Simulation summary

Nb3WMo2 [No. 74] was studied in r²SCAN, where its average DOS within approximately ±0.4 eV of the Fermi level equals 0.672 states/eV per atom.
Within GGA-PBEsol, Mg2Sc3Hf [No. 123] is found to have an average DOS within approximately ±0.4 eV of the Fermi level of 1.118 states/eV per atom, a Voigt–Reuss–Hill shear modulus of 35.38 GPa, a VRH Young's modulus of 88.19 GPa, an elastic stiffness constant C11 of 112.7 GPa, an elastic stiffness constant C12 of 18.56 GPa and an elastic stiffness constant C13 of 45.99 GPa.